At the r²SCAN molecular dynamics level, one impact of a neutral 50 eV Xe atom on fluorinated m-HfO2(-111) slab with F coverage of 18.3 nm⁻² (incident along the normal, on a line that passes 1.14 Å from F 1.0 Å above the top and 1.30 Å from Hf 0.5 Å below the top, slab at 0 K, depths below the host's highest atom, negative above it) (remark: one trajectory, not a mean) shows a distance between the projectile and the closest atom at time 1.3 fs of 3.60 angstrom, a distance between the projectile and the closest atom at time 8.9 fs of 2.99 angstrom, a distance between the projectile and the closest atom at time 16.5 fs of 2.42 angstrom, a distance between the projectile and the closest atom at time 24.3 fs of 2.00 angstrom, a distance between the projectile and the closest atom at time 32.6 fs of 2.00 angstrom and a distance between the projectile and the closest atom at time 41.6 fs of 2.15 angstrom. At the r²SCAN molecular dynamics level, one impact of a neutral 25 eV Ar atom on amorphous Al2O3 bearing F, in a rearranged configuration (incident along the normal, on a line that passes 0.41 Å from Al 1.6 Å below the top and 1.94 Å from O 0.8 Å below the top, slab at 0 K, depths below the host's highest atom, negative above it) (remark: one trajectory, not a mean; a learned potential made the glass) shows a distance between the projectile and the closest atom at time 1.2 fs of 3.30 angstrom, a distance between the projectile and the closest atom at time 7.1 fs of 3.11 angstrom, a distance between the projectile and the closest atom at time 13 fs of 2.57 angstrom, a distance between the projectile and the closest atom at time 19 fs of 1.96 angstrom, a distance between the projectile and the closest atom at time 25.4 fs of 1.54 angstrom and a distance between the projectile and the closest atom at time 28.3 fs of 1.59 angstrom. According to r²SCAN molecular dynamics, one impact of a neutral 50 eV Ar atom on bare Si0.5Ge0.5(100), with buckled dimers (p(2×2)) (incident at 55° from the normal, on a line that passes 0.66 Å from Si 3.0 Å below the top and 1.91 Å from Si 1.8 Å below the top, slab at 0 K, depths below the host's highest atom, negative above it) (remark: one trajectory, not a mean) has a distance between the projectile and the closest atom at time 26.1 fs of 2.38 angstrom, a distance between the projectile and the closest atom at time 30.3 fs of 2.52 angstrom, a distance between the projectile and the closest atom at time 48.3 fs of 1.55 angstrom, a distance between the projectile and the closest atom at time 66.1 fs of 2.40 angstrom, a distance between the projectile and the closest atom at time 116.9 fs of 2.67 angstrom and a distance between the projectile and the closest atom at time 176.5 fs of 3.96 angstrom. According to r²SCAN molecular dynamics, one impact of a neutral 25 eV Cl atom on clean Cu(111) surface (incident along the normal, aimed at a point 0.1 Å from the highest Cu atom, on a line that passes 0.10 Å from Cu at the top and 1.36 Å from Cu 2.1 Å below the top, slab at 0 K, depths below the host's highest atom, negative above it) (remark: one trajectory, not a mean) has a distance between the projectile and the closest atom at time 0.7 fs of 3.26 angstrom, a distance between the projectile and the closest atom at time 5.9 fs of 2.63 angstrom, a distance between the projectile and the closest atom at time 11 fs of 2.00 angstrom, a distance between the projectile and the closest atom at time 16.5 fs of 1.40 angstrom, a distance between the projectile and the closest atom at time 18.7 fs of 1.31 angstrom and a distance between the projectile and the closest atom at time 32.6 fs of 2.73 angstrom. At the r²SCAN molecular dynamics level, one impact of a neutral 25 eV Ar atom on α-cristobalite SiO2(101) slab with 4.9 OCH3 per nm² on its surface (incident along the normal, aimed at a point 0.1 Å from the highest Si atom, on a line that passes 1.24 Å from H 1.9 Å above the top and 1.33 Å from C 0.8 Å above the top, slab at 0 K, depths below the host's highest atom, negative above it) (remark: one trajectory, not a mean) shows a distance between the projectile and the closest atom at time 42.2 fs of 2.25 angstrom, a distance between the projectile and the closest atom at time 72.1 fs of 2.31 angstrom, a distance between the projectile and the closest atom at time 111.7 fs of 2.34 angstrom, a distance between the projectile and the closest atom at time 189.6 fs of 2.84 angstrom and a distance between the projectile and the closest atom at time 250 fs of 3.28 angstrom. At the r²SCAN molecular dynamics level, one impact of a neutral 25 eV Xe atom on Si(100)-(2×1), with one F on each dimer atom (incident along the normal, aimed at a point 0.1 Å from the highest Si atom, on a line that passes 0.59 Å from F 1.5 Å above the top and 0.10 Å from Si at the top, slab at 0 K, depths below the host's highest atom, negative above it) (remark: one trajectory, not a mean) shows a distance between the projectile and the closest atom at time 60.7 fs of 2.58 angstrom, a distance between the projectile and the closest atom at time 76.7 fs of 2.28 angstrom, a distance between the projectile and the closest atom at time 131.9 fs of 2.83 angstrom, a distance between the projectile and the closest atom at time 257.3 fs of 2.85 angstrom, a distance between the projectile and the closest atom at time 374.3 fs of 3.53 angstrom and a distance between the projectile and the closest atom at time 440.3 fs of 3.86 angstrom. According to r²SCAN molecular dynamics, one impact of a neutral 25 eV Ar atom on β-Si3N4(0001) with 6.0 Si-H and 6.0 NH per nm² (incident along the normal, on a line that passes 0.10 Å from H 0.6 Å above the top and 0.53 Å from N 0.2 Å below the top, slab at 0 K, depths below the host's highest atom, negative above it) (remark: one trajectory, not a mean) has a distance between the projectile and the closest atom at time 1.2 fs of 2.94 angstrom, a distance between the projectile and the closest atom at time 7.1 fs of 2.30 angstrom, a distance between the projectile and the closest atom at time 13 fs of 1.70 angstrom, a distance between the projectile and the closest atom at time 19.8 fs of 1.48 angstrom, a distance between the projectile and the closest atom at time 26.2 fs of 1.82 angstrom and a distance between the projectile and the closest atom at time 28.6 fs of 1.81 angstrom. According to r²SCAN molecular dynamics, one impact of a neutral 50 eV Ar atom on (100) face of TiN with no adsorbed species (incident at 75° from the normal, on a line that passes 1.63 Å from N at the top and 1.45 Å from Ti 0.2 Å below the top, slab at 0 K, depths below the host's highest atom, negative above it) (remark: one trajectory, not a mean) has a distance between the projectile and the closest atom at time 152 fs of 4.42 angstrom.